Computed values

r²SCAN gives chlorine substituting for iodine (3-fold site) in Rb2NbBr2I4 (C2/m) (1 of 16 replaced) a density of states within about 0.4 eV of the Fermi level of 0.751 states/eV per atom.